## TeSeO4 (Cmc21)
r²SCAN+rVV10 results
crystal density: 4.89 g/cc
formation energy with respect to competing phases: 23 meV per atom
cohesive energy per atom: 3.69 eV per atom
measured: TeSeO4 (Cc): density = 4.927 g/cm³ (X-ray diffraction)

## CrNa₃O₃F₃ (P1)
r²SCAN+rVV10 results
crystal density: 3.11 g/cc
formation energy with respect to competing phases: 71 meV per atom
cohesive energy per atom: 4.26 eV per atom